compound & space group & system & theory & remark & surface energy σ [J m⁻²] \\
\hline
(010) Sc$_{2}$WBiO$_{8}$ surface & Cmmm, orthorhombic & 6.9 Å thin film & MACE-MPA-0 (machine-learned potential) & - & 0.43 \\
(10$\bar{1}$0) MgScPd$_{4}$Ga$_{2}$ surface & R$\bar{3}$m, rhombohedral & 3.8 Å thin film & SevenNet-0 (machine-learned potential) & - & 1.25 \\
(100) ThRuSi$_{3}$ surface & I4mm, tetragonal & 8.4 Å thin film & GGA-PBEsol & - & 1.66 \\
(11$\bar{2}$0) GeHfO$_{3}$ surface & R3m, rhombohedral & 11.5 Å thin film & HSE06 hybrid DFT & - & 0.66 \\
(110) Cs$_{4}$TlCl$_{5}$ surface & I4, tetragonal & 7.6 Å thin film & MACE-MPA-0 (machine-learned potential) & - & 0.23 \\
(11$\bar{2}$0) Y$_{4}$SeS$_{2}$ surface & R$\bar{3}$m, rhombohedral & 9.6 Å thin film & r2SCAN meta-GGA & - & 1.11 \\
(010) Pb$_{5}$SSe$_{2}$Te$_{2}$ surface & Immm, orthorhombic & 9.3 Å thin film & vdW-DF2 & doubtful: it includes the strain energy of another functional's geometry & 0.25 \\
(110) Mg$_{2}$PdBi surface & P4/mmm, tetragonal & 9.3 Å thin film & HSE06 hybrid DFT & doubtful: it includes the strain energy of another functional's geometry & 0.66 \\